aqueous cleavage of the Si-O bond of Si(OH)2-O in the ring Si(OH)2O(Si(OH)2O)2 (a cluster model of strained SiO2) by HF2⁻, plus 3 explicit H2O, etchant conc. 1 M, proceeding associatively
functional: ωB97M-V/C-PCM//B3LYP-D4
remark: this method missed its lab check
free energy of the pre-reaction complex with respect to the isolated reactants at 25 °C: -19.8 kJ/mol
ΔG‡(TS1) vs. separated reactants (Si–F formation, 25 °C): 28.5 kJ/mol
relative Gibbs energy of the intermediate adduct (25 °C, separated reactants taken as zero): 27.1 kJ/mol
Gibbs energy of the Si–O cleavage/H-transfer transition state TS2 at 25 °C relative to the reactants at infinite separation: 23.7 kJ/mol
G_rel of the product complex (25 °C, reference: infinitely separated reactants): -12.2 kJ/mol

Sr-for-Pb substitution at the (100) 180° domain wall of tetragonal PbTiO3, a and b locked to those of SrTiO3, defect with q = 0 at (0, 0, 0) (non-polar parent cell, fractional), A_wall = 65 Å² per defect, flat-wall switching path
functional: r2SCAN on r2SCAN+rVV10 geometries
remark: not checked against measurements
activation energy for the domain wall to step through the defect (easier direction): 0.261 eV
E_a for the wall step through the defect, harder direction: 0.381 eV
overall DW propagation barrier across the defect site (easier direction): 0.457 eV
ΔE_barrier for the DW to pass the defect, overall, harder direction: 0.462 eV
E_b of the pristine domain wall (same wall area): 0.331 eV